Calculated properties

the reaction Ru(dmpd)2* → Ru(CH3C(CH)CHC(CH2)CH3)(dmpd)* + H* on Ru(0001) precovered with 7.5 CO per nm², 1.59 nm² cell, dmpd: 2,4-dimethylpentadienyl; harmonic transition-state theory on rev-vdW-DF2 (remark: this method missed its lab check on clean surfaces' barriers; may be too fast, as any rise to the separated fragments isn't counted); log₁₀ of the forward rate constant k_f (s⁻¹) at 200 °C 5.4; log₁₀ of the forward rate constant k_f (s⁻¹) at 300 °C 6.7; log₁₀ of the forward rate constant k_f (s⁻¹) at 400 °C 7.6
Nb_i in amorphous TiN, optimized from starting points in the largest free-volume pockets, avg. over sites; r2SCAN (remark: a learned potential made the glass); atoms-in-molecules (AIM) charge on Nb at the saddle of the easiest diffusion jump 1.01 e
otherwise clean GaP(110), reaction Ga(C2H5)2* → GaC2H5* + H* + C2H4(g) (β-hydride elimination; the group's β H atom goes to a surface Ga atom that is three or more bonds from its site) at two bonded surface atoms (Ga-H and P-Ga(C2H5)2), 1.25 nm² cell; rev-vdW-DF2//r2SCAN+rVV10 (remark: not checked against measurements); energy of the separated products relative to the initial state 1.27 eV; reaction energy excluding product desorption 0.70 eV; volatile by-product desorption energy 0.57 eV
MoSi2 (I4/mmm), Mo on Si's site paired with one Si vacancy; RPBE (remark: the same calculation in r2SCAN missed its lab check on diffusion in compounds; uses lower magnetic states in which it wasn't relaxed; may not be converged with the cell's size); Q⊥c (formation plus migration), stoichiometric crystal at 300 °C 6.32 eV
surface reaction CH2CH(CH2)NC(CH2)NC(CH2)CH2(a) → CH2C(CH2)NC(CH2)N(a) + CH2CHCH2(a) on NiSi(010) terminated by both Ni and Si atoms (cell with b < a < c); harmonic transition-state theory on rev-vdW-DF2 (remark: this method missed its lab check on barriers); log₁₀ of the forward rate constant k_f (s⁻¹) at 200 °C 3.9; log₁₀ of the forward rate constant k_f (s⁻¹) at 300 °C 5.7; log₁₀ of the forward rate constant k_f (s⁻¹) at 400 °C 6.9
monoclinic HfO2(001) between TiN(111) electrodes, Ti atom (bonded to 4 N at 2.05 to 2.11 Å and 1 O at 2.23 Å; bonded to the added N; in the electrode's outer plane) at interstitial N (1.4 Å outside the electrode's outer plane) in a stack; LAK ΔSCF on r2SCAN geometries (remark: atoms' shifts narrowly missed their lab check; one small model of the interface); Ti 2p BE shift vs. the same atom without the defect 0.10 eV
dissociation of adsorbed AlCl3 into AlCl2* and Cl* on the Al/Ni-terminated (110) surface of NiAl at an EtCp precoverage of 3.0 nm⁻², supercell area of 1.64 nm²; RPBE//rev-vdW-DF2 (remark: any barrier to entering the layer is left out); E_TS relative to the gas-phase reactant 0.21 eV
amorphous In-Ga-Zn oxide (In:Ga:Zn = 4:1:1), O atom (of a hydroxyl; neighbours In at 2.23 Å (which has 5 O), In at 2.24 Å (6 O), In at 2.27 Å (6 O); H at 0.987 Å; 0.99 Å from the defect) at two interstitial H from a split H2 (charge 0; as one H on metal and a hydroxyl; the metals nearest to either H are In at 1.8 Å, In at 2.6 Å, In at 2.6 Å, In at 2.6 Å and In at 2.7 Å); LAK ΔSCF on r2SCAN geometries (remark: a learned potential made the glass); O 1s core-level binding energy shift relative to the O average in the defect-free film 1.97 eV
the reaction Cu(iPr-amd)* → Cu* + iPr-amd* on Al-terminated θ-CuAl2(001) precovered with 2.7 CH3CH(CH2)CH3 per nm², 1.83 nm² cell, iPr-amd: N,N'-diisopropylacetamidinate; rev-vdW-DF2 (remark: the surface itself rearranges; counts from the reactant's rearranged layer; the search may have missed a lower arrangement of the layer); length of the breaking Cu-N bond in the transition state 2.70 Å; imaginary frequency of the transition state (magnitude, rigid slab) 24 1/cm; net Bader charge of the adsorbate at the transition state -1.68 e; zero-point energy correction to the forward activation energy -0.02 eV
gas-phase dissociation SeMePh → SeMe + Ph; CCSD(T)//ωB97X-D3(BJ) (remark: not checked against measurements); BDE(0 K) 3.18 eV
zinc-blende SiGe (F-43m), Ta on Si's site, an ordered alloy, charge 0, spin 1/2, about D2d symmetry, nucleus: Ge with 3 Si at 2.39 to 2.40 Å and 1 Ta at 2.53 Å, 2.53 Å from the atom with the most spin, mean of 4 alike; PBEsol on HSE06 geometries (remark: the isotropic part lacks core polarization); isotropic ⁷³Ge hyperfine constant 10.7 MHz; ⁷³Ge anisotropic hf coupling A_aniso (A∥ = A_iso + 2A_aniso) 0.36 MHz
the reaction CH3Br* → CH3* + Br* on Sc/Si-terminated ScSi(010) (axes c < a < b); harmonic transition-state theory on r2SCAN+rVV10//rev-vdW-DF2 (remark: the same calculation in rev-vdW-DF2 missed its lab check on barriers); base-10 logarithm of the per-site reverse rate constant in s⁻¹ at 300 °C and unit coverages -12.1; reactive sticking coefficient at 300 °C (log10) 0.0
LaF3 surface with (0001) orientation, ligand transfer F* + Al(NMe2)3 → NMe2* + AlF(NMe2)2, which hands NMe2 to a top La atom (originally bonded to 9 F), 1.33 nm² supercell; r2SCAN+rVV10; ZPE correction to E_ads before reaction -0.01 eV; change in zero-point energy from the separated reactants to the separated products -0.01 eV
Ir(111) (clean surface), ordered monolayer of the alkyne C8H6 (R-C≡CH → RCC* + ½ H2, R = phenyl), 2-molecule cell, 4.49 molecules/nm²; rev-vdW-DF2 (remark: not checked against measurements); bare-surface work function Φ_0 5.79 eV
hafnium(IV) oxide (HfO2) (Pca21), defect pair of titanium at the hafnium position and scandium at the hafnium position, charge 0, spin 1/2, about C1 symmetry, nucleus: Hf with 7 O at 2.03 to 2.26 Å, 4.65 Å from the atom with the most spin; HSE06 (remark: hardly checked against measurements for such a metal; a lower, rearranged state exists; the electron may be partly the host's own; the isotropic part lacks core polarization); ¹⁷⁷Hf principal hyperfine coupling constant (smallest in magnitude) 2.14 MHz; ¹⁷⁷Hf A-tensor eigenvalue of intermediate magnitude 2.19 MHz; ¹⁷⁷Hf HFC principal value A_ii (greatest in magnitude) 4.76 MHz
monoclinic ZrO2 (P21/c), Zn on Zr's site, charge -1, spin 1/2, about C1 symmetry, nucleus: Zr with 7 O at 2.08 to 2.20 Å, 2.08 Å from the atom with the most spin; HSE06 (remark: this charge is never the stable one; the isotropic part is numerically unsure by about 3 MHz; the isotropic part lacks core polarization); ⁹¹Zr principal hyperfine coupling constant of smallest magnitude 12.5 MHz; ⁹¹Zr principal hyperfine coupling constant of intermediate magnitude 13.5 MHz; A(⁹¹Zr) principal value (largest in magnitude) 14.2 MHz
Ti (P63/mmc), Ar trapped at a vacancy, Ar next to 12 Ti; PBEsol on rescaled r2SCAN geometries (remark: not checked against measurements); binding energy E_b between the vacancy and the Ar interstitial (zero-point vibrations omitted, positive if binding is favourable) 2.43 eV; energy released when the vacancy captures an interstitial Ar atom (positive if exothermic, with r²SCAN zero-point correction) 2.47 eV
gas-phase ion-pair formation e⁻ + AlH2(NMe2) → AlH2⁻ + NMe2⁺ (rearranged) + e⁻; r2SCAN-D4//ωB97X-D3(BJ) (remark: not checked against measurements); thermochemical threshold E_th(0 K) 8.83 eV
shorted MIM capacitor with a wurtzite Al0.67Sc0.33N(0001) dielectric and Pt(111) electrodes, 8 cation planes thick, ordered alloy with zigzag chains of the rarer cation, fcc Pt strained to fit the film, abrupt single-domain model, with Ti in place of the metal of the electrode's first plane at its top interface, at the bottom electrode; spin-polarized r2SCAN+rVV10 on geometries relaxed without spin (remark: the same calculation in r2SCAN+rVV10 missed its lab check; an electrode reconstructed; includes any change in the interface's bonding); change in electron Schottky barrier height on polarization reversal (P away from minus toward the electrode) -0.57 eV
diamond cubic elemental silicon (Fd-3m), defect pair of a substitutional sulfur atom and a substitutional platinum atom, charge -2, atom: S with 2 Si at 2.10 to 2.11 Å, part of the defect; HSE06 ΔSCF on r2SCAN geometries (remark: such values missed their lab check, which had only other elements; one k-point can split like atoms by about 0.3 eV; less sure, as charge may have moved towards the hole); S 2p BE shift referenced to the sulfur-on-silicon defect with charge 0 -1.84 eV
a-InGaZnO (In:Ga:Zn = 3:2:1) with one O atom replaced by Cl, O site originally coordinated by two Ga (1.86, 1.95 Å) and one In (2.15 Å), Fermi level at the CBM, referenced to ½Cl2 and ½O2; HSE06 (relaxed in HSE06) (remark: a learned potential made the glass; not checked against measurements; one site in one model; includes a lasting rearrangement of the glass); E_form, charge state +1 1.03 eV
niobium disilicide (NbSi2) (P6222), C40, [-12-10](0001) shear, all other σ_ij = 0; PBEsol (remark: not checked against measurements); shear strain (engineering) at peak stress 21 %
amorphous In-Ga-Zn-O (In:Ga:Zn = 1:3:2), O atom (bonded to 1 In, 1 Ga and 2 Zn; 3.86 Å from the defect) at interstitial H (charge +1; as a hydroxyl; nearest metals Ga at 2.3 Å, Zn at 2.4 Å, Zn at 2.5 Å, Zn at 2.7 Å and Ga at 2.9 Å); r2SCAN (remark: not checked against measurements; a learned potential made the glass; includes a lasting rearrangement of the glass; without the cell's charged background, about 0.2 eV higher per unit of positive charge; with the core hole its sign may differ); initial-state O 1s binding energy relative to the average for oxygen in the defect-free film 0.03 eV; initial-state oxygen 1s core-electron binding energy minus that of the same atom without the defect 0.02 eV
amorphous indium zinc oxide with an atomic In:Zn ratio of 1:2, In atom (bonded to 5 O; to 4 O without the defect; 2.98 Å from the defect) at an O vacancy holding one H (charge +1; as H on metal; the missing O was bonded to 1 In and 3 Zn; nearest metals Zn at 1.9 Å, Zn at 1.9 Å, In at 2.4 Å, Zn at 2.8 Å and In at 3.0 Å); r2SCAN (remark: such values missed their lab check, which had only other elements; a learned potential made the glass; includes a lasting rearrangement of the glass); C_Q(¹¹⁵In) -283 MHz; electric field gradient asymmetry parameter 0.42
polar orthorhombic (Pca21) Hf0.5Zr0.5O2 with Mg on 6.25% of the cation sites and Ta on 12.5% of the cation sites, fully relaxed, one Hf13Zr13Ta4Mg2O64 SQS, uniform shift-across (SA) switching path through Pbcm, O passing through the cation planes; LDA (remark: the same calculation in r2SCAN+rVV10 missed its lab check; real films switch at far lower fields); E_c,int from the path's maximum slope, forward direction 16.4 MV/cm; intrinsic E_c from the steepest slope of the path (backward) 17.3 MV/cm
Al2O3 on Si(001), Al atom (bonded to 4 O at 1.74 to 1.84 Å; 2.8 Å from the defect's centre; 2.8 Å into the amorphous Al2O3 from the interface) at an O vacancy (charge +2; 4.3 Å into the amorphous Al2O3 from the interface) in a stack; PBEsol ΔSCF on HSE06 geometries (remark: atoms' shifts narrowly missed their lab check; one small model of the interface; includes a wider rearrangement of the stack; an unsure alignment; the frozen core made Al's shifts 12% off in test molecules); Al 2p binding energy shift relative to the average inside the defect-free amorphous Al2O3 0.32 eV; Al 2p core-level shift in the initial-state approximation, relative to the average for atoms inside the amorphous Al2O3 in the absence of the defect 0.45 eV; Al 2p final-state shift, referenced to the mean peak position in the interior of the pristine amorphous Al2O3 -0.13 eV
zirconium (Zr) (P63/mmc), vacancy-mediated migration of beryllium, on the Zr sublattice, in a pair with one Zr vacancy; RPBE on r2SCAN geometries (remark: the same calculation in r2SCAN missed its lab check on differences between solutes); activation energy of diffusion with equilibrium vacancies 2.95 eV; E_a for diffusion at constant c_v 0.89 eV
H-covered Ge(001)-2×1, reaction SiH2Cl2(g) + H* → SiH2Cl* + HCl(g) (exchange with a surface group; the molecule's Si atom gives one of its own H atoms to the leaving group, and takes the surface's) at a surface Sn atom next to Ge, 2.56 nm² cell; RPBE//r2SCAN+rVV10 (remark: not checked against measurements); activation barrier from the adsorbed state 1.61 eV; ΔE‡ measured from the infinitely separated reactants 1.86 eV; reverse activation energy from an intermediate 1.44 eV; max(E_j − E_i) over all states i and later states j of the reaction path, including the desorbed state 1.86 eV
aqueous cleavage of the Si-H bond in SiH(NH2)2-H (cluster model of H-rich nitride or polysilazane) by OH⁻, 3 extra explicit H2O, [etchant] = 1 M, associative pathway; DLPNO-CCSD(T)/CBS//B3LYP-D4 plus ωB97M-V/SMD solvation (remark: this method missed its lab check); activation free energy at 25 °C (largest rise from the reactants or any earlier minimum) 62.7 kJ mol⁻¹; per-bond log10 TST rate (rate in s⁻¹) for 1 M etchant at T = 25 °C 1.8
interstitial hydrogen near the interface of SiO2 with Si0.5Ge0.5(001) pseudomorphically strained to Si, interface 1, 8.6 Å into the Si0.5Ge0.5, charge-dependent bonding: 1 Ge + 1 Si (q = +1), 1 Si (q = -1); TASK (remark: one site in one model; a metastable level in HSE06; includes a wider rearrangement of the stack; the same calculation in HSE06 missed its lab check); thermodynamic charge transition level ε(+1/0) referenced to the Si0.5Ge0.5 valence band maximum 0.37 eV
corundum (aluminum(III) oxide), defect pair of gallium at the aluminum position and carbon at the oxygen position, charge +3, spin 1/2, about C1 symmetry, nucleus: O with 3 Al at 1.82 to 1.96 Å and 1 Ga at 1.91 Å, 2.69 Å from the atom with the most spin; HSE06; principal component of A(¹⁷O) with the smallest absolute value -5.87 MHz; ¹⁷O A-tensor eigenvalue of intermediate magnitude -6.11 MHz; ¹⁷O HFC principal value A_ii (greatest in magnitude) -25.3 MHz; core spin-polarisation contribution to A_iso(¹⁷O) 5.02 MHz
amorphous indium zinc oxide with an atomic In:Zn ratio of 2:1, In atom (neighbours O at 2.12, 2.13, 2.14 and 2.14 Å; H at 1.87 Å; nearest metal In at 3.13 Å; 1.87 Å from the defect) at interstitial H (charge -1; as H on metal; nearest metals In at 1.9 Å, In at 2.0 Å, Zn at 2.5 Å, Zn at 2.8 Å and In at 3.0 Å); r2SCAN ΔSCF (remark: not checked against measurements; a learned potential made the glass; usually not the lowest form at this charge; without the cell's charged background, about 0.2 eV higher per unit of positive charge); In 3d core-level binding energy shift relative to the In average in the defect-free film -0.06 eV